orthorhombic Ga3Zr2 in Fdd2, orthorhombic by DFT-r2SCAN (remark: without LO-TO splitting) → top optical phonon 247 cm⁻¹
monoclinic UCu2Ba2S5 in C2/m, monoclinic by DFT-r2SCAN (remark: without LO-TO splitting) → top optical phonon 337 cm⁻¹
Sc4Hf3O12 in P-1 by DFT-r2SCAN (remark: without LO-TO splitting) → top optical phonon 763 cm⁻¹
CaBi2B4O10 in P-1 by DFT-r2SCAN (remark: without LO-TO splitting) → top optical phonon 1470 cm⁻¹
hexagonal ordered W0.75Mo0.25Te1.5Se0.5 in P-6m2, hexagonal by r²SCAN+rVV10 (remark: without LO-TO splitting) → top optical phonon 334 cm⁻¹
Rb3Ac(BO3)2 in P-3m1 by DFT-r2SCAN (remark: has imaginary modes; without LO-TO splitting) → top optical phonon 1194 cm⁻¹
rhombohedral IrCu2Ba2O6 in R-3m, rhombohedral by DFT-r2SCAN (remark: has imaginary modes; without LO-TO splitting) → top optical phonon 679 cm⁻¹
orthorhombic Pt2PdNiO6 in Cmmm, orthorhombic by r²SCAN+U (remark: without LO-TO splitting) → top optical phonon 743 cm⁻¹